Computed values

pyrochlore Hg2Ta2O7
functional: r2SCANh
calculated minimum direct band gap: 2.46 eV
calculated Eg^SOC: 1.78 eV
volumetric mass density: 10.18 g cm⁻³
decomposition energy ΔEd (compound minus competing phases): -24 meV/atom
experiment: band gap 1.8 eV (n-type electrode)

KMgP in P4/nmm
functional: HSE06 hybrid DFT
calculated minimum direct band gap: 2.63 eV